{"formula": "homogeneous gas-phase protolytic reaction between GeH4 and HBr producing GeH3Br and H2", "xc": "CCSD(T)//ωB97X-D3(BJ)", "enthalpy of reaction at 298 K [kJ/mol]": -59.1}
{"formula": "Pbca ZrO2 with 3.12% Mg cation-site substitution, 1.56% compensating O-site vacancies and 3.12% uncompensated O-site vacancies", "case": "zero pressure, one Zr31MgO61 SQS", "xc": "r2SCAN+rVV10", "cell volume per cation [Å³]": 33.47}
{"formula": "gas-phase protolysis Ir(CH2CHCHCH2)Cp + HCl → Ir(CH2CHCHCH2)Cl + CpH", "xc": "ωB97X-D3(BJ)", "ΔS‡(298 K, 1 bar) relative to separated reactants on the singlet surface [J/(mol K)]": -132.5, "ΔZPE‡ (singlet, relative to separated reactants) [kJ/mol]": -4.9}
{"formula": "AlGaSb2", "sg": "No. 115", "case": "H atom occupying a Sb lattice site, ordered structure, atoms exchanged with the bulk elements", "xc": "r2SCAN+rVV10 with HSE06 band edges", "remark": "not checked against measurements", "ΔH_f (E_F = E_VBM + E_g/2) [eV]": 2.95, "lowest-formation-energy charge state at midgap [e]": 0.00}
{"formula": "beta-silicon nitride", "case": "Si-on-N antisite complexed with an O atom occupying a N lattice site, charge -1, spin 1/2, on the N site with 3 Si at a mean 1.74 Å and the N site with 3 Si at a mean 1.74 Å, about C1 symmetry, nucleus: Si with 3 N at 1.75 to 1.78 Å, with the most spin", "xc": "PBEsol on HSE06 geometries", "Voronoi spin population of the atom [electrons]": 0.375}
{"formula": "an O vacancy near the interface of orthorhombic Hf0.5Zr0.5O2(100) on amorphous Al2O3", "case": "0.7 Å into the amorphous Al2O3 from interface 1, at a site bonded to 2 Al + 1 Hf", "xc": "TASK", "remark": "one site in one model; a lower structure may be missing; the same calculation in HSE06 missed its lab check", "Hubbard U of the defect level, U_eff, with q = +1 as the middle charge state [eV]": 0.47}
{"formula": "rutile TiO2 with 2 Y for Ti and 1 W for Ti in 16 formula units", "case": "lowest arrangement found, stress-free, space group P1, the ideal rutile cell's axes a ≤ b, single domain at 0 K and fixed strain", "xc": "LDA", "remark": "the same calculation in r2SCAN+rVV10 missed its lab check; the rutile cell can't hold a distortion that may lower it; the cell is polar, so this may be a frozen ferroelectric's response; undoped rutile TiO2 comes out much too soft", "large-signal permittivity along b over ±1 MV/cm": 136, "induced polarization ΔP_b at 1 MV/cm (E ∥ b, polarity with the weaker response) [μC/cm2]": 9.70, "W_st (1 MV/cm, E ∥ b, stiffer sense) [J/cm³]": 4.71, "b-axis polarisation at 1 MV/cm relative to zero field (softer sense) [μC/cm2]": 14.14, "stored energy density U under an electric field of 1 MV/cm in the more polarizable sense along b [J/cm³]": 7.71}
{"formula": "wurtzite aluminum nitride", "sg": "No. 186", "case": "Zn atom occupying an Al lattice site complexed with a Ca atom occupying an Al lattice site, charge -1, spin 1/2, about Cs symmetry, nucleus: Ca with 5 N at 2.18 to 2.89 Å, part of the defect, 2.19 Å from the atom with the most spin", "xc": "r2SCAN on HSE06 geometries", "remark": "the isotropic part lacks core polarization", "a_iso for calcium-43 [MHz]": -11.0, "anisotropic ⁴³Ca hyperfine constant b (A∥ = a + 2b) [MHz]": -7.23}
{"formula": "gas-phase abstraction Rh(acac)(cod) + CH3 → Rh(cyclo[CH2CH2CHCHCH2CHCHCH])(acac) + CH4", "case": "acac: acetylacetonate, cod: 1,5-cyclooctadiene", "xc": "transition-state theory with Eckart tunneling on PBE0-D3(BJ)//ωB97X-D3(BJ)", "remark": "not checked against measurements", "log10 k_HPL at 100 °C (k in cm³/molecule/s)": -15.2, "log10 k_HPL at 200 °C (k in cm³/molecule/s)": -14.8, "log10 k_HPL at 300 °C (k in cm³/molecule/s)": -14.5, "log10 k_HPL at 400 °C (k in cm³/molecule/s)": -14.2}
{"formula": "diffusion of O along the Ru(0001)–TiN(111) coincidence boundary, TiN being N-terminated", "case": "surface cell ratio 16:13, misorientation 13.9°, ε1 = 0.3% and ε2 = 0.3% in TiN", "xc": "r2SCAN", "remark": "this method missed its lab check; an idealized interface; some host atoms leave their sites in the lowest form", "total activation energy for diffusion along [2-1-10] [eV]": 2.85, "total activation energy for diffusion along [01-10] [eV]": 2.85, "activation energy difference relative to bulk diffusion, along the easiest direction [eV]": 1.71, "activation energy in the easiest direction minus the bulk value, plus the segregation energy [eV]": -0.29}
{"formula": "reaction Mo(C6H6)2(g) + 2 SiH3N(CH3)2(g) → MoSi2(s) + 2 C6H6(g) + 2 CH3NCH2(g) + 4 H2(g)", "xc": "r2SCAN+rVV10//rev-vdW-DF2", "remark": "this method missed its lab check, putting depositions too far uphill", "electronic energy change of the reaction, ΔE [eV]": -0.02, "Gibbs free energy of reaction at 200 °C and 1 bar partial pressure of each gas [eV]": -3.48, "Gibbs free energy of reaction at 300 °C and 1 bar partial pressure of each gas [eV]": -4.10, "Gibbs free energy of reaction at 400 °C and 1 bar partial pressure of each gas [eV]": -4.73}
{"formula": "Ni3Al (trinickel aluminide)", "sg": "No. 221", "case": "Br bound to the Ni vacancy, Br coordinated by 8 Ni and 4 Al, vacancy formation energy included, Br from HBr releasing H2, removed Ni referenced to elemental Ni", "xc": "PBEsol on rescaled r2SCAN geometries", "remark": "not checked against measurements; run without spin, though r2SCAN would give the crystal moments", "solution energy without ZPE correction [eV]": 2.81, "dissolution energy with r2SCAN zero-point correction [eV]": 2.80}
{"formula": "OH-terminated amorphous InGaZnO4 (6.9 OH nm⁻²)", "case": "band of the torsion of OH bonded to Ga (one mode per cell) at the reacting site after the step O-H* + AlMe3 → O-AlMe2* + CH4, cell covering 1.2 square nanometres", "xc": "PBEsol", "remark": "not checked against measurements; one small patch, and a learned potential made the glass; the product may have lower forms; rough, from few k-points", "infrared intensity per cell, sum of the two in-plane polarizations [km/mol]": 30}
{"formula": "tungsten film growth reaction W(CH3)6(g) + 6 H2O2(g) → W(s) + 6 CO2(g) + 15 H2(g)", "xc": "optB88-vdW//rev-vdW-DF2", "remark": "this method missed its lab check, putting depositions too far uphill", "electronic energy change of the reaction, ΔE [eV]": -16.14, "Gibbs free energy of reaction at 200 °C and 1 bar partial pressure of each gas [eV]": -26.42, "Gibbs free energy of reaction at 300 °C and 1 bar partial pressure of each gas [eV]": -28.02, "Gibbs free energy of reaction at 400 °C and 1 bar partial pressure of each gas [eV]": -29.63}
{"formula": "first transition state in the aqueous cleavage of the Ge-Ge bond of GeH(GeH3)(OH)-GeH3 (a cluster model of germanium) by water (helped by H3PO4)", "case": "3 further explicit waters, etchant at 1 mol/L, direct path with no adduct; at this point: Ge-O forms, Ge-Ge breaks and H transfer", "xc": "B3LYP-D4/C-PCM", "d(Ge–Ge) for the bond to the leaving group [Å]": 3.474, "magnitude of the imaginary vibrational frequency [cm⁻¹]": 34, "length of the forming Ge–O bond [Å]": 1.845, "∠(incoming group···central atom–leaving group) [degrees]": 169}
{"formula": "GeH4 adsorption on fluorinated rutile-phase TiO2(110) (5.2 F_t and 5.2 F_br per nm²)", "case": "molecular adsorption, coverage 0.87 nm⁻²", "xc": "HSE06-D3//r2SCAN+rVV10", "remark": "not checked against measurements; depends on the slab's thickness; the surface is metastable, as it has a lower form; at best metastable, as a reacted form is lower in r2SCAN+rVV10", "adsorption energy E_ads (negative = exothermic) [eV]": -0.27}
{"formula": "non-crystalline In-Zn oxide of metal composition In:Zn = 1:1", "case": "In atom (bonded to 6 O at 2.08 to 2.26 Å), pristine, quenched model 5", "xc": "r2SCAN with semicore states", "remark": "such values missed their lab check, which had only other elements; a learned potential made the glass", "¹¹⁵In quadrupolar coupling constant C_Q [MHz]": -203}
{"formula": "3C-SiC", "sg": "F-43m", "case": "Cl on C's site, charge +2, 1 unpaired electron, no free-carrier scattering, 1e20 defects/cm³", "xc": "HSE06 (partly with r2SCAN force constants) + T-matrix and Boltzmann transport", "remark": "the same calculation in r2SCAN missed its lab check on dopants that give free carriers; the defect's scattering is probably a little low; leaves out scattering by the defect's spin or reorientation; may not be converged in the phonon mesh; from a small supercell, whose images affect the defect strongly", "phonon thermal conductivity at 300 K with mean free paths limited to 20 nm by boundary scattering [W m⁻¹ K⁻¹]": 29.3, "phonon thermal conductivity at 300 K with mean free paths limited to 100 nm by boundary scattering [W m⁻¹ K⁻¹]": 62.3, "phonon thermal conductivity at 300 K with mean free paths limited to 1000 nm by boundary scattering [W m⁻¹ K⁻¹]": 112}
{"formula": "VN (vanadium mononitride)", "sg": "No. 187", "case": "vacancy-mediated migration of Be, at a N lattice site with a paired N vacancy, rich limits bounded by the pure elements or by spontaneously forming vacancies, no competing compounds included", "xc": "optB86b-vdW on r2SCAN geometries", "remark": "the same calculation in r2SCAN missed its lab check; a structure wasn't relaxed in its final electronic state; diffusion in real samples may be far faster", "V-rich activation energy for diffusion via equilibrium vacancies [eV]": 3.16, "N-rich activation energy for diffusion via equilibrium vacancies [eV]": 5.89}
{"formula": "reaction Ru(cod)(CO)3* → Ru(CO)3* + cod* on Ru(0001) precovered with 7.5 CO per nm²", "case": "1.59 nm² cell, cod: 1,5-cyclooctadiene", "xc": "r2SCAN+rVV10//rev-vdW-DF2", "remark": "the same calculation in rev-vdW-DF2 missed its lab check on clean surfaces' barriers; a ligand is bound by another atom than usual; only an estimate, as no saddle converged", "reaction barrier measured from the adsorbed reactant [eV]": 2.40}
{"formula": "WC (tungsten carbide)", "sg": "No. 187", "case": "randomly distributed substitutional Ti on W sites, concentration 6% on the tungsten sublattice, 2.9 per 100 sites overall", "xc": "r2SCAN on PBEsol geometries", "approximate W share of the projected DOS at the Fermi level [%]": 77, "approximate C share of the projected DOS at the Fermi level [%]": 14, "approximate Ti share of the projected DOS at the Fermi level [%]": 9}
{"formula": "bixbyite lanthana", "case": "interstitial P", "xc": "G0W0 from r2SCAN + r2SCAN relaxation energies", "remark": "a lower state may be missing; r2SCAN misplaces the host's 4f levels; the host's gap may be too narrow; not converged with the cell's size; not checked against measurements", "charge-state transition level (-3/-1) referenced to the VBM [eV]": 3.84}
{"formula": "non-crystalline Ga-Zn oxide of metal composition Ga:Zn = 1:2", "case": "Zn atom (bonded to 4 O at 1.91 to 2.10 Å), pristine, quenched model 4", "xc": "LAK on r2SCAN geometries", "remark": "such values missed their lab check; a learned potential made the glass", "⁶⁷Zn quadrupole coupling constant (C_Q) [MHz]": 34.9}
{"formula": "neutral aqueous hydrolysis of SiF3–NHBH2 (a cluster mimicking SiBN) at the Si–N bond", "case": "associative reaction in pure water with 3 more waters included explicitly", "xc": "PBE0-D3(BJ)/SMD//B3LYP-D4", "remark": "this method missed its lab check; no saddle was found, so a constrained structure stands in for it; in ωB97M-V/SMD it lies below a neighboring minimum, so is no barrier from that side", "first transition-state free energy referenced to the reactants at infinite separation (silicon–oxygen bond formation, 25 °C) [kJ/mol]": 22.1}